{"compound": "SnWO5", "space_group": "Pm", "method": "HSE06@PBE", "theoretical smallest direct gap [eV]": 2.729}
{"compound": "ZrTi₂S₄Se₂", "space_group": "P3m1", "system": "using the ZrSn₂S₄Se₂ cell parameters", "method": "PBE+D3(BJ)", "remark": "doubtful: the gap is so narrow that the bands may be crossed or inverted", "theoretical smallest direct gap [eV]": 0.093}
{"compound": "PbSi5N8", "space_group": "R-3m", "system": "+3% biaxial strain in the (0001) plane", "method": "HSE06@PBE", "theoretical smallest direct gap [eV]": 2.125}
{"compound": "Ruddlesden-Popper strontium orthotitanate", "system": "(100) plane strained biaxially by -1.5%", "method": "r²SCAN", "theoretical smallest direct gap [eV]": 2.590}